rev-vdW-DF2//r2SCAN+rVV10 gives the reaction AlH* + F* + SiH4(g) → AlH2* + SiH3F(g) at a top Al atom (originally bonded to 3 O and 3 F) on fluorinated alpha-Al2O3(0001), 15.3 F/nm² (1.37 nm² surface cell) (remark: not checked against measurements) a reaction energy of the ligand uptake step of 0.90 eV. RPBE//r2SCAN+rVV10 predicts that the reaction Hf* + TMEDA(g) → Hf(TMEDA)* (TMEDA = tetramethylethylenediamine) at a top Hf atom (originally bonded to 4 O and 3 Cl) on chlorinated m-HfO2(-111) with 9.2 Cl/nm² (1.31 nm² surface cell) (remark: not checked against measurements; includes the strain of a crowded layer; may include a rearrangement of the surface) has a reaction energy of the ligand uptake step of -2.91 eV.